LAK on r2SCAN geometries run on amorphous oxide of Ga and Zn in the atomic ratio 5:1, O atom (bonded to 2 Ga and 1 Zn; 2.78 Å from the defect) at an O vacancy with one H 3.9 Å away (charge -1; as H on metal; the missing O was bonded to 2 Ga and 2 Zn; the metals nearest to the vacant site are Ga at 1.4 Å, Ga at 1.7 Å, Ga at 2.1 Å, Ga at 3.0 Å and Ga at 3.6 Å) (remark: such values missed their lab check; a learned potential made the glass; metals trap two of the electrons) finished: ¹⁷O quadrupole coupling C_Q (eQV_zz/h) = 3.70 MHz
r2SCAN with semicore states run on amorphous oxide of Ga and Zn in the atomic ratio 2:1, O atom (bonded to 2 Ga and 1 Zn at 1.86 to 1.98 Å), quenched structure 7, no defects (remark: such values missed their lab check; a learned potential made the glass) finished: ¹⁷O quadrupole coupling C_Q (eQV_zz/h) = 6.93 MHz